Simulation summary

Compound; System; Theory; Remark; Result
substitution of C3H4N2 for H2O in aqueous [Mn(H2O)6]²⁺ to form [Mn(C3H4N2)(H2O)5]²⁺; ligand, in any protonation state: pyrazole; PBE0-D3(BJ)/SMD//B3LYP-D4 with no outer waters; "the same calculation in ωB97M-V/SMD missed its lab check; the method's mean absolute error on like measurements is 8.8 log units"; lg K for complex formation at 25 °C 1.9
Cl⁻ binding to [Cr(H2O)6]³⁺ in water to give [CrCl(H2O)5]²⁺ and H2O; -; PBE0-D3(BJ)/SMD//B3LYP-D4 with no outer waters; "the same calculation in ωB97M-V/SMD missed its lab check; the method's mean absolute error on like measurements is 8.8 log units"; lg K for complex formation at 25 °C 12.4
the aqueous equilibrium [HfF3(H2O)5]⁺ + F⁻ ⇌ [HfF4(H2O)2] + 3 H2O; -; DLPNO-CCSD(T)/CBS//B3LYP-D4 plus ωB97M-V/SMD solvation with no outer waters; "the same calculation in ωB97M-V/SMD missed its lab check; the method's mean absolute error on like measurements is 9.5 log units; a structure keeps a stray imaginary mode"; lg K for complex formation at 25 °C 27.7
reaction [Pd(H2O)4]²⁺ + C2H4NO2⁻ ⇌ [Pd(C2H4NO2)(H2O)2]⁺ + 2 H2O in aqueous solution; ligand, in any protonation state: glycinate; ωB97M-V/SMD//B3LYP-D4 with 12 explicit outer waters; "this method missed its lab check; the method's mean absolute error on like measurements is 1.8 log units; a structure keeps a stray imaginary mode"; "lg K for complex formation at 25 °C 14.9; ΔG°_rxn(25 °C) -84.8 kJ/mol"
displacement of 3 H2O from [Hg(H2O)6]²⁺(aq) by C2O4²⁻(aq) to form [Hg(C2O4)(H2O)3](aq); ligand, in any protonation state: oxalate; PBE0-D3(BJ)/SMD//B3LYP-D4 with 12 explicit outer waters; "the same calculation in ωB97M-V/SMD missed its lab check; the method's mean absolute error on like measurements is 2.2 log units"; lg K for complex formation at 25 °C 7.4
uptake of dissolved C2H3N3 by the aqueous [Cu(C2H3N3)(H2O)2]⁺ cation to form [Cu(C2H3N3)2(H2O)]⁺ with loss of one H2O; ligand, in any protonation state: 1,2,4-triazole; ωB97M-V/SMD//B3LYP-D4 with 12 explicit outer waters; "this method missed its lab check; the method's mean absolute error on like measurements is 1.8 log units; a structure keeps a stray imaginary mode"; "lg K for complex formation at 25 °C 3.4; ΔG°_rxn(25 °C) -19.4 kJ/mol"
displacement of one H2O from [Cr(HO2)(H2O)5]²⁺(aq) by HO2⁻(aq) to form [Cr(HO2)2(H2O)4]⁺(aq); ligand, in any protonation state: peroxide; PBE0-D3(BJ)/SMD//B3LYP-D4 with no outer waters; "the same calculation in ωB97M-V/SMD missed its lab check; the method's mean absolute error on like measurements is 8.8 log units"; lg K for complex formation at 25 °C 19.1
[Mn(H2O)6]³⁺ + HO2⁻ ⇌ [Mn(HO2)(H2O)5]²⁺ + H2O in water; ligand, in any protonation state: peroxide; ωB97M-V/SMD//B3LYP-D4 with 12 explicit outer waters; "this method missed its lab check; the method's mean absolute error on like measurements is 1.8 log units; spin-contaminated"; "lg K for complex formation at 25 °C 13.9; ΔG°_rxn(25 °C) -79.3 kJ/mol"
the aqueous equilibrium [Pb(H2O)6]²⁺ + C3H4N2 ⇌ [Pb(C3H4N2)(H2O)4]²⁺ + 2 H2O; ligand, in any protonation state: pyrazole; ωB97M-V/C-PCM//B3LYP-D4 with no outer waters; the same calculation in ωB97M-V/SMD missed its lab check; lg K for complex formation at 25 °C 0.4
aqueous-phase ligand exchange [Mn(H2O)6]²⁺ + SO4²⁻ → [Mn(SO4)(H2O)5] + H2O; ligand, in any protonation state: sulfate; PBE0-D3(BJ)/SMD//B3LYP-D4 with 12 explicit outer waters; "the same calculation in ωB97M-V/SMD missed its lab check; the method's mean absolute error on like measurements is 2.2 log units"; lg K for complex formation at 25 °C 5.0
reaction [Ni(C2H4NO2)(H2O)4]⁺ + C2H4NO2⁻ ⇌ [Ni(C2H4NO2)2(H2O)2] + 2 H2O in aqueous solution; ligand, in any protonation state: glycinate; PBE0-D3(BJ)/SMD//B3LYP-D4 with no outer waters; "the same calculation in ωB97M-V/SMD missed its lab check; the method's mean absolute error on like measurements is 8.8 log units"; lg K for complex formation at 25 °C 11.0
displacement of 5 H2O from [Pb(H2O)6]²⁺(aq) by C4H4O6²⁻(aq) to form [Pb(C4H4O6)(H2O)](aq); ligand, in any protonation state: L-tartrate; LC-ωPBE-D3(BJ)/SMD//B3LYP-D4 with no outer waters; "the same calculation in ωB97M-V/SMD missed its lab check; the method's mean absolute error on like measurements is 8.8 log units"; lg K for complex formation at 25 °C 13.7
[InF3(H2O)4](aq) + F⁻(aq) ⇌ [InF4(H2O)2]⁻(aq) + 2 H2O; -; LC-ωPBE-D3(BJ)/SMD//B3LYP-D4 with no outer waters; "the same calculation in ωB97M-V/SMD missed its lab check; the method's mean absolute error on like measurements is 8.8 log units"; lg K for complex formation at 25 °C 18.3
the aqueous equilibrium [CeF3(H2O)5]⁺ + F⁻ ⇌ [CeF4(H2O)4] + H2O; -; r2SCAN-D4/SMD//B3LYP-D4 with no outer waters; "the same calculation in ωB97M-V/SMD missed its lab check; the method's mean absolute error on like measurements is 8.8 log units"; lg K for complex formation at 25 °C 19.5
formation of [MoF4(H2O)2]⁻ from [MoF3(H2O)3] and F⁻ in water with release of H2O; -; ωB97M-V/C-PCM//B3LYP-D4 with no outer waters; the same calculation in ωB97M-V/SMD missed its lab check; lg K for complex formation at 25 °C 14.9
reaction [Hg(H2O)6]²⁺ + C5H7O2⁻ ⇌ [Hg(C5H7O2)(H2O)]⁺ + 5 H2O in aqueous solution; ligand, in any protonation state: acetylacetonate; DLPNO-CCSD(T)/CBS//B3LYP-D4 plus ωB97M-V/SMD solvation with no outer waters; "the same calculation in ωB97M-V/SMD missed its lab check; the method's mean absolute error on like measurements is 9.5 log units"; lg K for complex formation at 25 °C 29.5
ligand-exchange reaction [Ag(H2O)5]⁺ + C2H8N2 → [Ag(C2H8N2)(H2O)2]⁺ + 3 H2O in aqueous solution; ligand, in any protonation state: ethylenediamine; ωB97M-V/SMD//B3LYP-D4 with no outer waters; "this method missed its lab check; the method's mean absolute error on like measurements is 8.1 log units; a structure keeps a stray imaginary mode"; "lg K for complex formation at 25 °C 9.0; ΔG°_rxn(25 °C) -51.6 kJ/mol"
solution equilibrium [Ru(H2O)6]^3+ + C6H5O3^- <=> [Ru(C6H5O3)(H2O)4]^2+ + 2 H2O with water as the solvent; ligand, in any protonation state: maltolate; r2SCAN-D4/SMD//B3LYP-D4 with 12 explicit outer waters; "the same calculation in ωB97M-V/SMD missed its lab check; the method's mean absolute error on like measurements is 1.9 log units"; lg K for complex formation at 25 °C 14.4
complexation reaction [Ru(H2O)6]³⁺ + C2H6O7P2²⁻ = [Ru(C2H6O7P2)(H2O)4]⁺ + 2 H2O in water; ligand, in any protonation state: 1-hydroxyethane-1,1-diphosphonate; ωB97M-V/SMD//B3LYP-D4 with no outer waters; "this method missed its lab check; the method's mean absolute error on like measurements is 8.1 log units"; "lg K for complex formation at 25 °C 25.9; ΔG°_rxn(25 °C) -147.9 kJ/mol"
reaction [Sn(H2O)5]²⁺ + CH2N5⁻ ⇌ [Sn(CH3N5)(OH)(H2O)2]⁺ + 2 H2O in aqueous solution; ligand, in any protonation state: 5-aminotetrazolate; PBE0-D3(BJ)/SMD//B3LYP-D4 with no outer waters; "the same calculation in ωB97M-V/SMD missed its lab check; the method's mean absolute error on like measurements is 8.8 log units"; lg K for complex formation at 25 °C 12.6
reaction of [Fe(NH3)3(H2O)3]³⁺ with NH3 in water to yield [Fe(NH3)4(H2O)2]³⁺ and H2O; -; r2SCAN-D4/SMD//B3LYP-D4 with 12 explicit outer waters; "the same calculation in ωB97M-V/SMD missed its lab check; the method's mean absolute error on like measurements is 1.9 log units"; lg K for complex formation at 25 °C 0.4
the aqueous equilibrium [Al(H2O)6]³⁺ + HO2⁻ ⇌ [Al(HO2)(H2O)5]²⁺ + H2O; ligand, in any protonation state: peroxide; ωB97M-V/SMD//B3LYP-D4 with 12 explicit outer waters; "this method missed its lab check; the method's mean absolute error on like measurements is 1.8 log units"; "lg K for complex formation at 25 °C 6.6; ΔG°_rxn(25 °C) -37.5 kJ/mol"
[SnCl(H2O)3]+ + Cl- = [SnCl2(H2O)2] + H2O (aqueous); -; DLPNO-CCSD(T)/CBS//B3LYP-D4 plus ωB97M-V/SMD solvation with no outer waters; "the same calculation in ωB97M-V/SMD missed its lab check; the method's mean absolute error on like measurements is 9.5 log units"; lg K for complex formation at 25 °C 11.2
displacement of 3 H2O from [Ni(H2O)6]²⁺(aq) by C7H3NO4²⁻(aq) to form [Ni(C7H3NO4)(H2O)3](aq); ligand, in any protonation state: dipicolinate; PBE0-D3(BJ)/SMD//B3LYP-D4 with 12 explicit outer waters; "the same calculation in ωB97M-V/SMD missed its lab check; the method's mean absolute error on like measurements is 2.2 log units; a structure keeps a stray imaginary mode"; lg K for complex formation at 25 °C 14.7
solution-phase step [Hg(NH3)5]²⁺ + NH3 → [Hg(NH3)6]²⁺ (solvent: water); -; r2SCAN-D4/SMD//B3LYP-D4 with no outer waters; "the same calculation in ωB97M-V/SMD missed its lab check; the method's mean absolute error on like measurements is 8.8 log units"; lg K for complex formation at 25 °C -1.8
aqueous equilibrium [TeCl5]⁻ + Cl⁻ ⇌ [TeCl6]²⁻; -; r2SCAN-D4/SMD//B3LYP-D4 with 12 explicit outer waters; "the same calculation in ωB97M-V/SMD missed its lab check; the method's mean absolute error on like measurements is 1.9 log units"; lg K for complex formation at 25 °C 2.4
displacement of 2 H2O from aqueous [Ga(H2O)6]³⁺ by one C2H8N2 to form [Ga(C2H8N2)(H2O)4]³⁺; ligand, in any protonation state: ethylenediamine; r2SCAN-D4/SMD//B3LYP-D4 with 12 explicit outer waters; "the same calculation in ωB97M-V/SMD missed its lab check; the method's mean absolute error on like measurements is 1.9 log units; a structure keeps a stray imaginary mode"; lg K for complex formation at 25 °C 12.3
the aqueous equilibrium [Cu(CN)(H2O)3] + CN⁻ ⇌ [Cu(CN)2(H2O)2]⁻ + H2O; ligand, in any protonation state: cyanide; PBE0-D3(BJ)/SMD//B3LYP-D4 with no outer waters; "the same calculation in ωB97M-V/SMD missed its lab check; the method's mean absolute error on like measurements is 8.8 log units"; lg K for complex formation at 25 °C 15.1
binding of C3H2O4²⁻ to [Al(C3H2O4)(H2O)4]⁺ in water to give [Al(C3H2O4)2(H2O)2]⁻ and 2 H2O; ligand, in any protonation state: malonate; DLPNO-CCSD(T)/CBS//B3LYP-D4 plus ωB97M-V/SMD solvation with no outer waters; "the same calculation in ωB97M-V/SMD missed its lab check; the method's mean absolute error on like measurements is 9.5 log units"; lg K for complex formation at 25 °C 20.1
[SnF5(H2O)]⁻ + F⁻ = [SnF6]²⁻ + H2O (aqueous); -; PBE0-D3(BJ)/SMD//B3LYP-D4 with 12 explicit outer waters; "the same calculation in ωB97M-V/SMD missed its lab check; the method's mean absolute error on like measurements is 2.2 log units"; lg K for complex formation at 25 °C -0.6
solution equilibrium [Ru(H2O)6]^3+ + C6H4NO2^- <=> [Ru(C6H4NO2)(H2O)4]^2+ + 2 H2O with water as the solvent; ligand, in any protonation state: picolinate; PBE0-D3(BJ)/SMD//B3LYP-D4 with 12 explicit outer waters; "the same calculation in ωB97M-V/SMD missed its lab check; the method's mean absolute error on like measurements is 2.2 log units"; lg K for complex formation at 25 °C 16.9
[Au(H2O)2]+ + Cl- = [AuCl(H2O)] + H2O (aqueous); -; ωB97M-V/SMD//B3LYP-D4 with 12 explicit outer waters plus a DLPNO-CCSD(T) correction found without them; "the same calculation in ωB97M-V/SMD missed its lab check; the method's mean absolute error on like measurements is 2.3 log units"; lg K for complex formation at 25 °C 10.0